Calculated properties

With r2SCAN meta-GGA, we obtain for trigonal Fe31Si12 (space group P321, No. 150) a net spin moment of 1.73 μ_B/atom. With r²SCAN+rVV10, we obtain for monoclinic C14H18N2O5Zn (space group C2/c, No. 15) a bandgap pressure coefficient αP of -72.8 meV/GPa, a computed band gap volume deformation potential of 2.29 eV, a computed rate of change of the minimum vertical gap with the natural logarithm of volume of 2.29 eV and a bulk modulus of elasticity of 31.5 GPa. With r2SCAN meta-GGA, we obtain for YMnAl2 (space group Cmcm) a bulk modulus of 79 GPa. With r²SCAN + spin-orbit coupling, we obtain for monoclinic C11H20Cl2GeN2 (space group Cc, No. 9) a spin-splitting energy ΔE (VB) of 0.00 meV and a conduction-band spin splitting of 0.00 meV.